First-principles data

Task: estimate the r²SCAN result for the (0 0 1) face of BaMgPt2O6 (space group Cmcm).
Answer: ionisation energy 2.4 eV

Task: estimate the r²SCAN result for ZrPtGe (space group F-43m).
Answer: ρ 10.15 g/cc, formation energy with respect to competing phases -222 meV atom⁻¹ and cohesive energy 6.21 eV/atom